Relaxed structures from a DFT study of OH on S's site in free-standing monolayer SnS (puckered)

They can include metastable forms and reference structures, such as a clean host or a free molecule. Learned potentials proposed many of the starting structures, and made any amorphous part.

A slab (HOS49Sn50, charge +2, net moment 1 μB), relaxed in r2SCAN+rVV10:
101
Lattice="19.7938 0 0 0 21.7673 0 0 0 19" pbc="T T F"
Sn 0.008 4.425 7.909
Sn 0.054 0.072 7.962
Sn 7.917 4.329 8.012
Sn 3.991 4.374 7.977
Sn 11.838 4.354 8.02
Sn 15.796 4.363 7.976
Sn 0.008 8.73 8.015
Sn 3.983 8.717 8.024
Sn 15.825 8.717 8.045
Sn -0.001 13.029 8.047
Sn 19.784 17.338 8.036
Sn 3.967 21.727 7.982
Sn 7.922 21.735 8.034
Sn 15.852 0.052 8.078
Sn 7.914 8.697 8.064
Sn 11.886 8.668 8.092
Sn 3.979 13.035 8.057
Sn 7.954 13.036 8.102
Sn 11.883 13.042 8.105
Sn 15.822 13.039 8.079
Sn 3.961 17.377 8.059
Sn 7.928 17.411 8.091
Sn 11.897 17.437 8.115
Sn 15.861 17.416 8.108
Sn 11.884 21.741 8.054
S 17.849 2.632 8.341
S 1.965 2.657 8.329
S 5.936 2.607 8.433
S 2.001 6.999 8.434
S 17.8 6.992 8.438
S 1.948 20.029 8.438
S 9.888 2.601 8.483
S 13.821 2.644 8.469
S 13.897 6.904 8.5
S 5.937 6.96 8.486
S 9.888 6.969 8.506
S 1.988 11.306 8.491
S 5.974 11.323 8.525
S 9.933 11.286 8.546
S 13.836 11.306 8.544
S 17.805 11.305 8.5
S 1.984 15.64 8.498
S 17.795 15.626 8.521
S 5.94 15.673 8.537
S 5.931 20.013 8.488
S 9.902 20.014 8.519
S 13.898 20.056 8.542
S 9.92 15.709 8.559
S 13.897 15.72 8.565
S 17.898 20.173 8.577
O 0.242 0.737 10.05
S 3.909 0.47 10.501
S 3.926 4.743 10.531
S 0.016 4.846 10.459
S 7.886 0.433 10.565
S 11.853 0.437 10.585
S 15.825 0.596 10.597
S 15.94 4.679 10.558
S 7.894 4.767 10.555
S 11.849 4.807 10.569
S 0.002 9.122 10.561
S 3.971 9.138 10.568
S 7.92 9.119 10.609
S 11.913 9.055 10.641
S 15.838 9.129 10.589
S 0.007 13.458 10.589
S 3.969 13.466 10.596
S 7.946 13.492 10.64
S 11.888 13.513 10.643
S 15.83 13.459 10.622
S -0.001 17.777 10.573
S 3.923 17.871 10.607
S 7.898 17.878 10.626
H 19.789 0.069 10.706
S 11.905 17.897 10.653
S 15.9 17.91 10.659
Sn 1.854 2.134 10.822
Sn 17.648 2.498 10.872
Sn 5.893 2.181 10.975
Sn 9.854 2.156 11.019
Sn 13.772 2.218 11.017
Sn 1.999 6.538 10.969
Sn 5.908 6.474 11.015
Sn 9.846 6.512 11.041
Sn 13.813 6.509 11.019
Sn 17.863 6.569 10.969
Sn 1.988 10.857 11.028
Sn 17.82 10.858 11.037
Sn 1.981 15.185 11.04
Sn 1.97 19.53 10.958
Sn 5.931 19.62 11.035
Sn 9.913 10.81 11.077
Sn 13.87 10.845 11.076
Sn 5.941 10.856 11.061
Sn 5.949 15.192 11.065
Sn 9.912 15.239 11.087
Sn 13.872 15.206 11.091
Sn 17.826 15.177 11.057
Sn 17.869 19.53 11.061
Sn 9.89 19.601 11.066
Sn 13.863 19.643 11.077

A slab (HOS49Sn50, charge +1), relaxed in r2SCAN+rVV10:
101
Lattice="19.7938 0 0 0 21.7673 0 0 0 19" pbc="T T F"
Sn 0.053 0.076 7.939
Sn 0.007 4.43 7.908
Sn 7.917 4.33 8.013
Sn 3.993 4.374 7.979
Sn 11.831 4.359 8.023
Sn 15.789 4.369 7.979
Sn 0.009 8.731 8.011
Sn 3.985 8.718 8.022
Sn 15.823 8.718 8.042
Sn 19.782 17.339 8.039
Sn 3.971 21.731 7.972
Sn 7.923 21.732 8.031
Sn 11.879 21.738 8.05
Sn 15.844 0.059 8.072
Sn 7.907 8.698 8.066
Sn 11.883 8.669 8.094
Sn -0.002 13.03 8.055
Sn 3.977 13.042 8.068
Sn 7.954 13.043 8.116
Sn 15.82 13.043 8.089
Sn 11.883 13.05 8.118
Sn 3.961 17.378 8.069
Sn 7.929 17.411 8.101
Sn 11.896 17.44 8.127
Sn 15.861 17.42 8.118
S 17.849 2.633 8.325
S 1.96 2.655 8.312
S 5.934 2.602 8.421
S 2.001 6.993 8.424
S 17.797 6.987 8.428
S 1.944 20.032 8.412
S 9.888 2.597 8.476
S 13.818 2.646 8.457
S 13.898 6.897 8.49
S 5.933 6.951 8.482
S 9.884 6.969 8.499
S 1.985 11.302 8.487
S 5.972 11.326 8.521
S 9.936 11.284 8.542
S 13.835 11.305 8.54
S 17.803 11.302 8.494
S 1.979 15.641 8.497
S 17.795 15.627 8.52
S 5.935 15.667 8.542
S 5.927 20.009 8.477
S 9.901 20.002 8.51
S 13.9 20.052 8.53
S 17.897 20.178 8.55
S 9.921 15.705 8.565
S 13.902 15.719 8.571
O 0.237 0.735 10.025
S 3.902 0.468 10.488
S 3.919 4.732 10.528
S 0.014 4.841 10.452
S 7.884 0.427 10.559
S 11.856 0.431 10.578
S 15.826 0.596 10.589
S 15.942 4.672 10.554
S 7.891 4.759 10.553
S 11.846 4.807 10.568
S 11.917 9.046 10.641
S -0.001 9.111 10.555
S 3.969 9.131 10.564
S 7.916 9.116 10.609
S 15.837 9.124 10.584
S 0.004 13.456 10.594
S 3.961 13.463 10.606
S 15.833 13.454 10.63
S 19.79 17.791 10.569
S 3.915 17.881 10.611
S 7.894 17.876 10.632
H 19.771 0.073 10.681
S 7.946 13.486 10.652
S 11.892 13.511 10.653
S 11.91 17.898 10.66
S 15.908 17.924 10.664
Sn 1.849 2.132 10.801
Sn 17.652 2.499 10.853
Sn 1.965 19.55 10.93
Sn 5.892 2.182 10.959
Sn 9.853 2.155 11.01
Sn 13.77 2.222 11.004
Sn 1.998 6.54 10.955
Sn 5.904 6.47 11.006
Sn 9.838 6.512 11.031
Sn 13.806 6.515 11.007
Sn 17.861 6.57 10.955
Sn 1.987 10.852 11.019
Sn 17.821 10.855 11.026
Sn 1.977 15.189 11.036
Sn 5.933 19.629 11.021
Sn 17.871 19.552 11.034
Sn 9.911 10.808 11.066
Sn 13.871 10.844 11.066
Sn 5.937 10.858 11.051
Sn 5.947 15.192 11.066
Sn 9.912 15.244 11.091
Sn 13.874 15.208 11.092
Sn 17.825 15.18 11.052
Sn 9.889 19.607 11.056
Sn 13.861 19.657 11.064

A slab (HOS49Sn50, net moment 1 μB), relaxed in r2SCAN+rVV10:
101
Lattice="19.7938 0 0 0 21.7673 0 0 0 19" pbc="T T F"
Sn 15.769 21.722 7.837
Sn 19.67 21.755 7.848
Sn 11.835 0 7.935
Sn 15.832 13.035 7.946
Sn 0.018 17.37 7.92
Sn 11.856 17.39 7.937
Sn 15.82 17.38 7.897
Sn 7.885 0.002 7.996
Sn 3.924 0.075 8.048
Sn 0.085 4.321 8.022
Sn 7.904 4.353 8.007
Sn 11.871 4.351 7.964
Sn 15.842 4.379 7.958
Sn 0.018 8.686 7.986
Sn 3.976 8.703 7.993
Sn 7.934 8.7 7.983
Sn 11.887 8.684 7.989
Sn 15.86 8.676 7.977
Sn 0.005 13.036 7.96
Sn 3.968 13.047 7.985
Sn 7.919 13.056 7.986
Sn 11.879 13.06 7.968
Sn 3.936 17.443 8.009
Sn 7.899 17.435 7.985
Sn 3.931 4.31 8.055
S 17.757 19.954 8.201
S 13.864 2.619 8.348
S 17.838 2.634 8.286
S 17.82 15.669 8.349
S 13.819 20.013 8.325
S 9.892 2.618 8.41
S 13.873 6.948 8.416
S 17.838 6.94 8.415
S 1.999 6.98 8.447
S 5.953 6.971 8.418
S 9.908 6.952 8.422
S 1.988 11.315 8.413
S 5.951 11.314 8.427
S 9.894 11.329 8.41
S 13.851 11.315 8.392
S 17.816 11.312 8.396
S 1.999 15.651 8.398
S 5.897 15.72 8.426
S 9.871 15.678 8.397
S 13.837 15.655 8.375
S 5.903 20.049 8.442
S 9.874 20.029 8.391
S 1.891 20.157 8.45
S 5.931 2.613 8.478
S 1.981 2.539 8.615
O 19.257 0.31 9.949
S 15.843 0.4 10.363
H 0.296 0.475 10.449
S 19.783 17.839 10.438
S 15.844 17.867 10.422
S 7.936 0.431 10.529
S 11.892 0.432 10.463
S 15.874 4.732 10.503
S 0.026 4.784 10.546
S 7.931 4.795 10.534
S 11.902 4.766 10.501
S -0.001 9.147 10.513
S 7.938 9.141 10.515
S 11.888 9.142 10.514
S 15.84 9.141 10.5
S 3.971 9.154 10.525
S 3.961 13.492 10.516
S 7.906 13.524 10.514
S 11.872 13.508 10.497
S 15.835 13.506 10.469
S 19.783 13.499 10.486
S 3.895 17.913 10.547
S 7.912 17.862 10.513
S 11.88 17.854 10.462
S 4.021 0.407 10.601
S 3.979 4.827 10.563
Sn 17.946 1.961 10.742
Sn 17.81 19.62 10.759
Sn 9.921 2.164 10.936
Sn 13.89 2.16 10.869
Sn 13.898 6.476 10.941
Sn 17.838 6.49 10.948
Sn 1.982 10.878 10.944
Sn 9.912 10.875 10.939
Sn 13.868 10.877 10.924
Sn 17.814 10.879 10.93
Sn 1.969 15.22 10.928
Sn 5.928 15.237 10.95
Sn 13.854 15.234 10.907
Sn 17.809 15.244 10.89
Sn 9.896 15.252 10.929
Sn 1.923 19.595 10.943
Sn 9.9 19.588 10.923
Sn 13.857 19.59 10.865
Sn 5.958 2.166 11.012
Sn 1.986 6.539 10.98
Sn 9.921 6.509 10.951
Sn 5.959 6.555 10.955
Sn 5.955 10.874 10.956
Sn 5.934 19.619 10.968
Sn 2.115 2.149 11.163

A slab (HOS49Sn50, net moment 1 μB), relaxed in r2SCAN+rVV10:
101
Lattice="19.7938 0 0 0 21.7673 0 0 0 19" pbc="T T F"
Sn 0.001 21.521 7.737
Sn 0.001 17.298 8.146
Sn 3.917 0.021 8.224
Sn 15.88 0.021 8.224
Sn 0.002 4.342 8.233
Sn 0.001 13.023 8.234
Sn 3.953 17.407 8.222
Sn 15.843 17.407 8.221
Sn 7.908 0.003 8.256
Sn 11.888 0.003 8.256
Sn 3.925 4.339 8.275
Sn 7.903 4.328 8.296
Sn 11.894 4.329 8.296
Sn 15.871 4.338 8.275
Sn 0.001 8.708 8.263
Sn 3.977 8.701 8.277
Sn 7.931 8.68 8.302
Sn 11.866 8.68 8.302
Sn 15.82 8.702 8.277
Sn 3.985 13.039 8.258
Sn 15.811 13.039 8.258
Sn 7.927 13.063 8.3
Sn 11.87 13.063 8.3
Sn 7.914 17.43 8.276
Sn 11.882 17.43 8.276
S 1.95 19.96 8.513
S 17.847 19.961 8.514
S 2.013 15.616 8.633
S 17.783 15.617 8.633
S 1.948 2.616 8.714
S 5.902 2.593 8.697
S 9.898 2.599 8.71
S 13.894 2.593 8.697
S 17.849 2.616 8.713
S 9.898 6.923 8.733
S 1.989 6.985 8.703
S 5.949 6.957 8.72
S 13.848 6.956 8.72
S 17.807 6.985 8.703
S 1.995 11.311 8.687
S 5.972 11.307 8.721
S 9.899 11.332 8.737
S 13.825 11.307 8.722
S 17.801 11.311 8.687
S 5.933 15.695 8.713
S 9.898 15.705 8.717
S 13.863 15.696 8.713
S 9.898 20.043 8.694
S 5.904 20.053 8.663
S 13.892 20.053 8.663
H 0.001 0.756 10.022
S 0.001 17.751 10.663
S 3.844 0.41 10.755
S 7.891 0.428 10.79
S 11.906 0.427 10.79
S 15.953 0.41 10.755
S 7.903 4.745 10.83
S 11.893 4.745 10.83
S 0.002 4.816 10.775
S 3.948 4.795 10.807
S 15.849 4.794 10.807
S 3.967 9.148 10.808
S 7.931 9.126 10.833
S 11.866 9.126 10.833
S 15.83 9.148 10.808
S 0.001 9.156 10.791
S 0.001 13.491 10.758
S 3.972 13.485 10.785
S 7.92 13.529 10.83
S 11.877 13.53 10.83
S 15.825 13.486 10.785
S 3.887 17.906 10.759
S 7.893 17.894 10.799
S 11.903 17.894 10.798
S 15.908 17.906 10.759
O 0 1.128 10.937
Sn 1.899 19.591 11.05
Sn 17.897 19.59 11.052
Sn 5.862 2.12 11.216
Sn 9.898 2.148 11.234
Sn 13.935 2.12 11.215
Sn 1.986 6.547 11.231
Sn 5.938 6.505 11.247
Sn 13.858 6.504 11.248
Sn 17.811 6.546 11.231
Sn 1.985 10.888 11.221
Sn 5.95 10.87 11.249
Sn 13.846 10.869 11.249
Sn 17.811 10.887 11.222
Sn 1.979 15.229 11.176
Sn 5.931 15.237 11.235
Sn 13.865 15.238 11.235
Sn 17.817 15.229 11.175
Sn 9.898 15.272 11.246
Sn 5.898 19.636 11.196
Sn 9.898 19.609 11.225
Sn 13.898 19.636 11.196
Sn 1.875 2.245 11.26
Sn 17.921 2.246 11.259
Sn 9.898 6.472 11.257
Sn 9.899 10.863 11.263

A slab (HOS49Sn50, net moment 1 μB), relaxed in r2SCAN+rVV10:
101
Lattice="19.7938 0 0 0 21.7673 0 0 0 19" pbc="T T F"
Sn 0.001 4.445 7.744
Sn 0.001 0.222 7.85
Sn 4.011 4.399 7.873
Sn 15.784 4.399 7.871
Sn 0 8.744 7.902
Sn 3.994 8.735 7.931
Sn 15.801 8.734 7.93
Sn 0 17.341 7.925
Sn 3.939 21.736 7.901
Sn 15.855 21.736 7.9
Sn 7.917 4.319 7.954
Sn 11.877 4.319 7.953
Sn 7.939 8.705 7.982
Sn 11.855 8.705 7.981
Sn 0 13.051 7.95
Sn 3.984 13.058 7.962
Sn 7.926 13.094 8.007
Sn 11.868 13.094 8.007
Sn 15.81 13.057 7.961
Sn 3.937 17.432 8.003
Sn 15.857 17.431 8.002
Sn 7.914 17.45 8
Sn 11.879 17.45 8
Sn 7.905 21.753 7.965
Sn 11.888 21.754 7.965
S 1.999 2.706 8.146
S 17.795 2.706 8.144
S 5.918 2.587 8.341
S 13.876 2.587 8.34
S 1.999 7.01 8.304
S 17.796 7.01 8.304
S 9.897 2.586 8.379
S 9.897 6.939 8.397
S 5.96 6.983 8.384
S 13.834 6.984 8.384
S 1.997 11.324 8.371
S 5.971 11.329 8.41
S 13.823 11.329 8.409
S 17.797 11.324 8.371
S 9.897 11.363 8.431
S 1.987 15.633 8.385
S 17.807 15.633 8.384
S 5.915 15.718 8.414
S 9.897 15.716 8.44
S 13.879 15.718 8.413
S 5.912 20.014 8.386
S 9.897 20.03 8.415
S 13.882 20.014 8.385
S 1.851 20.127 8.366
S 17.942 20.127 8.363
O 0 0.949 9.834
S 0 4.813 10.289
S 3.84 0.432 10.406
S 15.955 0.432 10.405
S 3.938 4.772 10.416
S 15.856 4.771 10.415
S 0 9.145 10.437
S 7.881 0.446 10.485
S 11.913 0.446 10.485
S 7.901 4.752 10.484
S 11.894 4.751 10.483
S 3.967 9.139 10.468
S 7.935 9.138 10.514
S 11.859 9.138 10.514
S 15.827 9.139 10.467
S 0 13.468 10.482
S 3.972 13.485 10.493
S 7.907 13.544 10.536
S 11.887 13.544 10.536
S 15.821 13.485 10.492
S 0 17.734 10.47
S 3.889 17.882 10.531
S 7.89 17.894 10.53
S 11.903 17.894 10.529
S 15.904 17.881 10.53
Sn 1.688 2.067 10.619
Sn 18.105 2.068 10.618
Sn 1.973 6.518 10.824
Sn 17.821 6.517 10.824
Sn 1.779 19.633 10.835
Sn 18.015 19.631 10.831
Sn 5.841 2.163 10.872
Sn 9.897 2.153 10.913
Sn 13.954 2.164 10.871
Sn 5.915 6.49 10.905
Sn 9.897 6.478 10.919
Sn 13.879 6.489 10.904
Sn 1.982 10.868 10.899
Sn 5.944 10.867 10.934
Sn 13.85 10.867 10.934
Sn 17.812 10.868 10.899
Sn 1.982 15.201 10.922
Sn 17.811 15.201 10.921
Sn 5.916 15.264 10.943
Sn 13.878 15.264 10.942
Sn 5.875 19.618 10.925
Sn 9.897 19.615 10.948
Sn 13.918 19.618 10.924
Sn 9.897 10.877 10.955
Sn 9.897 15.272 10.966
H 19.788 20.516 11.256

A slab (HOS49Sn50, net moment 1 μB), relaxed in r2SCAN+rVV10:
101
Lattice="19.7938 0 0 0 21.7673 0 0 0 19" pbc="T T F"
Sn 0.006 4.439 7.918
Sn 0.015 0.083 7.98
Sn 4.005 4.388 8.02
Sn 15.79 4.381 8.018
Sn 0.003 8.745 8.039
Sn 7.922 4.332 8.07
Sn 11.862 4.338 8.071
Sn 3.989 8.728 8.056
Sn 7.934 8.705 8.103
Sn 11.867 8.696 8.113
Sn 15.811 8.725 8.062
Sn 0 13.053 8.082
Sn 3.981 13.05 8.085
Sn 7.936 13.056 8.119
Sn 11.871 13.058 8.119
Sn 15.815 13.052 8.09
Sn 3.955 17.398 8.129
Sn 7.919 17.411 8.114
Sn 11.881 17.416 8.119
Sn 15.845 17.407 8.139
Sn 19.791 17.359 8.1
Sn 3.943 21.732 8.054
Sn 7.906 21.74 8.101
Sn 11.887 21.739 8.103
Sn 15.851 21.753 8.071
S 1.967 2.672 8.325
S 17.837 2.657 8.316
S 1.995 7 8.443
S 17.801 6.998 8.445
S 5.93 2.601 8.475
S 9.894 2.595 8.51
S 13.854 2.609 8.48
S 9.897 6.947 8.521
S 13.872 6.937 8.51
S 5.938 6.958 8.507
S 1.989 11.311 8.497
S 5.962 11.313 8.524
S 9.909 11.28 8.538
S 13.837 11.31 8.53
S 17.805 11.311 8.499
S 1.979 15.634 8.517
S 17.811 15.631 8.522
S 5.941 15.653 8.513
S 13.862 15.664 8.517
S 5.907 20.016 8.535
S 9.897 20.01 8.537
S 13.893 20.026 8.547
S 1.9 20.079 8.526
S 17.904 20.116 8.547
S 9.901 15.693 8.555
O 0.057 0.836 10.072
S 0.005 4.829 10.462
S 7.893 0.436 10.621
S 11.884 0.437 10.622
S 3.877 0.483 10.564
S 15.898 0.514 10.583
S 3.912 4.744 10.566
S 15.914 4.709 10.571
S 7.903 4.771 10.602
S 11.884 4.776 10.605
S 0 9.134 10.575
S 3.963 9.137 10.592
S 7.918 9.114 10.639
S 11.892 9.096 10.648
S 15.835 9.136 10.597
S 0.001 13.461 10.613
S 3.968 13.47 10.616
S 7.924 13.495 10.644
S 11.881 13.503 10.644
S 15.827 13.47 10.621
S 19.791 17.748 10.642
S 3.906 17.833 10.647
S 7.891 17.86 10.645
S 11.904 17.863 10.65
H 0.014 0.063 10.683
S 15.896 17.843 10.656
Sn 1.865 2.208 10.824
Sn 17.843 2.297 10.827
Sn 5.892 2.178 11.01
Sn 9.885 2.153 11.043
Sn 13.863 2.186 11.018
Sn 1.979 6.547 10.967
Sn 5.917 6.491 11.027
Sn 9.888 6.504 11.047
Sn 13.876 6.481 11.025
Sn 17.834 6.548 10.967
Sn 1.982 10.876 11.025
Sn 17.816 10.877 11.027
Sn 5.92 15.243 11.048
Sn 9.905 10.845 11.065
Sn 5.94 10.868 11.053
Sn 13.862 10.865 11.058
Sn 1.982 15.209 11.052
Sn 9.901 15.223 11.082
Sn 17.814 15.209 11.056
Sn 13.883 15.25 11.053
Sn 1.812 19.631 11.053
Sn 5.874 19.56 11.066
Sn 9.896 19.581 11.068
Sn 13.923 19.561 11.075
Sn 18 19.65 11.068

A slab (HOS49Sn50, charge +1), relaxed in HSE06:
101
Lattice="19.8228 0 0 0 22.1929 0 0 0 19" pbc="T T F"
Sn 0.001 4.516 7.936
Sn 0.063 0.04 7.985
Sn 7.921 4.411 8.028
Sn 11.834 4.448 8.04
Sn 3.994 4.458 7.995
Sn 15.801 4.456 7.999
Sn 0.004 8.9 8.029
Sn 3.987 8.888 8.034
Sn 3.972 22.144 8.006
Sn 15.873 0.08 8.136
Sn 11.89 8.839 8.102
Sn 7.91 8.873 8.074
Sn 15.839 8.884 8.057
Sn 3.977 13.295 8.085
Sn 7.965 13.293 8.13
Sn 11.896 13.297 8.132
Sn 15.839 13.293 8.11
Sn 19.816 13.281 8.076
Sn 3.967 17.704 8.088
Sn 7.939 17.749 8.125
Sn 15.883 17.75 8.148
Sn 19.806 17.664 8.07
Sn 7.932 22.152 8.056
Sn 11.898 22.163 8.08
Sn 11.916 17.783 8.156
S 1.96 2.743 8.298
S 17.858 2.732 8.319
S 5.937 2.682 8.395
S 13.824 2.735 8.437
S 5.938 7.122 8.449
S 1.999 7.162 8.392
S 17.818 7.152 8.397
S 1.958 20.425 8.411
S 9.894 2.678 8.453
S 9.889 7.139 8.459
S 13.905 7.063 8.453
S 9.947 11.528 8.515
S 17.824 11.55 8.465
S 1.983 11.551 8.458
S 5.977 11.577 8.486
S 13.851 11.551 8.509
S 1.977 15.968 8.475
S 5.949 15.993 8.516
S 9.938 16.047 8.541
S 17.817 15.953 8.505
S 5.933 20.424 8.458
S 9.915 20.421 8.487
S 13.929 20.488 8.527
S 13.916 16.05 8.552
S 17.915 20.604 8.587
O 0.291 0.738 10.046
S 3.908 0.513 10.51
S 3.926 4.865 10.534
S 0.011 4.977 10.47
S 7.889 0.463 10.575
S 11.862 0.47 10.598
S 15.835 0.685 10.639
S 15.955 4.792 10.572
S 7.896 4.887 10.557
S 11.849 4.947 10.577
S 11.928 9.245 10.643
S 3.971 9.342 10.568
S 7.922 9.326 10.611
S 15.854 9.33 10.589
S 19.816 9.314 10.565
S 0 13.739 10.608
S 3.966 13.749 10.615
S 15.85 13.738 10.643
S 19.819 18.148 10.594
S 3.927 18.236 10.622
S 7.906 18.255 10.647
H 0.011 0.118 10.727
S 7.958 13.773 10.657
S 11.904 13.798 10.658
S 11.927 18.284 10.68
S 15.922 18.287 10.683
Sn 1.864 2.183 10.778
Sn 17.632 2.614 10.846
Sn 5.902 2.228 10.925
Sn 2.005 6.677 10.915
Sn 17.882 6.701 10.916
Sn 1.972 19.899 10.923
Sn 9.857 2.194 10.978
Sn 13.761 2.287 10.979
Sn 5.911 6.603 10.966
Sn 9.838 6.654 10.984
Sn 13.807 6.656 10.961
Sn 9.922 11.014 11.029
Sn 13.883 11.048 11.025
Sn 1.985 11.06 10.98
Sn 5.941 11.072 11.008
Sn 17.842 11.062 10.988
Sn 1.978 15.473 11.006
Sn 5.955 15.481 11.032
Sn 17.845 15.461 11.028
Sn 5.939 19.998 10.994
Sn 9.902 19.994 11.025
Sn 13.883 20.033 11.048
Sn 9.925 15.532 11.057
Sn 13.891 15.495 11.064
Sn 17.897 19.897 11.054

A slab (HOS49Sn50, net moment 1 μB), relaxed in HSE06:
101
Lattice="19.8228 0 0 0 22.1929 0 0 0 19" pbc="T T F"
Sn 15.852 13.274 7.947
Sn 0.01 17.695 7.932
Sn 11.871 17.72 7.945
Sn 15.838 17.701 7.905
Sn 15.792 22.131 7.866
Sn 19.685 22.148 7.871
Sn 0.093 4.395 8.048
Sn 7.91 4.417 8.03
Sn 11.888 4.416 7.983
Sn 15.869 4.446 7.978
Sn 0.012 8.842 7.991
Sn 11.905 8.829 7.994
Sn 15.88 8.823 7.986
Sn 3.982 8.864 7.995
Sn 7.954 8.859 7.985
Sn 0 13.275 7.961
Sn 3.972 13.285 7.982
Sn 7.931 13.295 7.981
Sn 11.896 13.3 7.967
Sn 3.938 17.762 8.008
Sn 7.908 17.764 7.989
Sn 7.893 22.184 8.015
Sn 11.849 22.181 7.955
Sn 3.923 0.058 8.075
Sn 3.951 4.398 8.067
S 17.776 20.353 8.191
S 13.885 2.685 8.324
S 17.87 2.706 8.278
S 13.869 11.553 8.348
S 13.853 15.978 8.331
S 17.84 15.988 8.31
S 13.835 20.421 8.296
S 9.903 2.682 8.383
S 1.999 7.139 8.403
S 5.97 7.139 8.378
S 9.924 7.1 8.386
S 13.892 7.093 8.385
S 17.862 7.091 8.385
S 17.838 11.55 8.352
S 1.988 11.553 8.365
S 5.959 11.552 8.375
S 9.91 11.57 8.364
S 1.996 15.973 8.354
S 5.906 16.042 8.379
S 9.882 16.004 8.35
S 9.885 20.44 8.357
S 5.907 20.456 8.403
S 1.888 20.556 8.433
S 5.933 2.675 8.456
S 2.014 2.633 8.594
O 19.276 0.343 9.96
S 15.861 0.422 10.384
S 15.854 18.217 10.424
S 19.805 18.187 10.446
S 7.943 0.449 10.54
H 0.279 0.499 10.456
S 11.907 0.456 10.475
S 15.893 4.849 10.513
S 7.939 4.91 10.544
S 11.916 4.873 10.51
S 7.953 9.346 10.507
S 11.904 9.34 10.507
S 15.86 9.338 10.498
S 19.82 9.348 10.507
S 3.977 9.355 10.517
S 3.965 13.77 10.504
S 7.916 13.803 10.5
S 11.886 13.789 10.487
S 15.853 13.782 10.462
S 19.811 13.776 10.479
S 7.92 18.225 10.509
S 11.892 18.216 10.462
S 3.902 18.264 10.538
S 4.025 0.41 10.618
S 0.031 4.907 10.558
S 3.994 4.972 10.563
Sn 17.962 1.993 10.723
Sn 17.818 19.952 10.739
Sn 13.906 2.188 10.835
Sn 17.83 15.518 10.841
Sn 13.867 19.953 10.825
Sn 9.928 2.188 10.9
Sn 9.934 6.621 10.907
Sn 13.912 6.588 10.903
Sn 17.863 6.609 10.91
Sn 1.993 6.675 10.931
Sn 5.975 6.692 10.909
Sn 1.983 11.081 10.889
Sn 5.966 11.08 10.897
Sn 9.929 11.08 10.886
Sn 13.885 11.076 10.872
Sn 17.836 11.078 10.878
Sn 1.97 15.499 10.874
Sn 5.934 15.517 10.894
Sn 9.907 15.534 10.873
Sn 13.87 15.514 10.855
Sn 1.928 19.936 10.916
Sn 5.937 19.984 10.918
Sn 9.907 19.954 10.878
Sn 5.95 2.182 10.979
Sn 2.158 2.212 11.134

A slab (HOS49Sn50, net moment 1 μB), relaxed in HSE06:
101
Lattice="19.8228 0 0 0 22.1929 0 0 0 19" pbc="T T F"
Sn 0.004 4.518 7.95
Sn 0.058 0.044 8.001
Sn 4.009 4.475 8.032
Sn 15.801 4.458 8.034
Sn 15.874 0.024 8.122
Sn 7.917 4.412 8.084
Sn 11.854 4.433 8.09
Sn 0 8.907 8.055
Sn 3.994 8.897 8.068
Sn 7.941 8.886 8.114
Sn 11.874 8.863 8.136
Sn 15.828 8.89 8.082
Sn 3.986 13.297 8.096
Sn 7.959 13.302 8.141
Sn 11.89 13.307 8.143
Sn 15.83 13.3 8.112
Sn 19.816 13.296 8.093
Sn 3.972 17.709 8.125
Sn 7.936 17.731 8.13
Sn 19.81 17.677 8.096
Sn 11.905 17.751 8.146
Sn 3.957 22.125 8.054
Sn 7.919 22.153 8.114
Sn 11.902 22.158 8.125
Sn 15.864 17.744 8.163
S 17.853 2.737 8.311
S 1.975 2.771 8.309
S 5.93 2.674 8.437
S 1.995 7.165 8.41
S 17.819 7.158 8.414
S 1.933 20.424 8.45
S 9.895 2.676 8.484
S 13.847 2.703 8.459
S 5.952 7.138 8.474
S 9.901 7.117 8.489
S 13.893 7.084 8.475
S 9.94 11.515 8.516
S 1.986 11.554 8.459
S 5.973 11.563 8.49
S 13.853 11.55 8.505
S 17.823 11.555 8.465
S 1.976 15.962 8.468
S 5.964 15.957 8.48
S 9.927 16.019 8.531
S 13.886 15.997 8.499
S 17.824 15.952 8.485
S 5.923 20.414 8.492
S 9.911 20.419 8.506
S 13.924 20.461 8.535
S 17.925 20.56 8.536
O 0.226 0.786 10.058
S 0.005 4.962 10.485
S 3.879 0.49 10.551
S 7.888 0.462 10.625
S 11.875 0.469 10.635
S 15.884 0.608 10.628
S 15.953 4.797 10.592
S 3.933 4.886 10.566
S 7.9 4.891 10.606
S 11.879 4.919 10.619
S 3.966 9.349 10.595
S 7.93 9.333 10.644
S 15.856 9.341 10.608
S 19.816 9.332 10.584
S 19.821 13.747 10.615
S 3.967 13.755 10.618
S 15.849 13.752 10.636
S 19.814 18.113 10.628
S 3.922 18.18 10.638
S 7.904 18.224 10.65
H 0.083 0.068 10.702
S 11.919 9.277 10.667
S 7.946 13.773 10.658
S 11.905 13.795 10.659
S 11.925 18.239 10.668
S 15.925 18.222 10.673
Sn 1.85 2.203 10.79
Sn 17.722 2.495 10.83
Sn 1.992 6.678 10.926
Sn 17.869 6.686 10.926
Sn 5.876 2.205 10.96
Sn 9.869 2.187 11.005
Sn 13.823 2.245 10.991
Sn 5.918 6.624 10.985
Sn 9.87 6.639 11.008
Sn 13.864 6.626 10.977
Sn 9.926 11.044 11.033
Sn 1.979 11.085 10.979
Sn 5.945 11.083 11.011
Sn 13.882 11.069 11.023
Sn 17.84 11.087 10.984
Sn 1.979 15.5 10.997
Sn 5.932 15.52 11.006
Sn 13.908 15.539 11.025
Sn 17.839 15.501 11.011
Sn 5.887 19.927 11.017
Sn 1.854 19.962 10.974
Sn 9.907 19.954 11.029
Sn 18.018 20.014 11.036
Sn 9.921 15.511 11.05
Sn 13.942 19.942 11.05
